First-principles data

rev-vdW-DF2 gives S5SeSn2Zr in P3m1 (keeping the Sn2PtS5Se lattice) a mean electron mass of 0.61 electron masses.
PBEsol predicts that Ge2HfO8Sn in Cmm2 (ε_biax = +2.4% in the (010) plane) has a mean electron mass of 0.24 electron masses.